Simulation summary

When Na5Ir2(HF2)F10 in P-1 is calculated with r²SCAN, the magnetization M is 0.00 μB/atom.

We ran r²SCAN+rVV10 on Tl3AsTe3 in R3m and found that its formation energy per atom is -0.22 eV/atom.

When NaSb3O4Cl2 in Amm2 is calculated with HSE, the calculated bandgap energy is 2.85 eV.

When Rb2InSbO3 in R3m is calculated with r²SCAN with spin-orbit coupling, the VBM spin splitting (r2SCAN) is 2 meV, the Rashba parameter at the VBM (r2SCAN) is 0.14 eV Å, the r2SCAN share of the spin texture along one axis near the VBM is 50 %, the r2SCAN overall share of valence-band-edge spins along a single axis is 50 % and the r²SCAN spin-splitting energy ΔE at the CBM is 1 meV.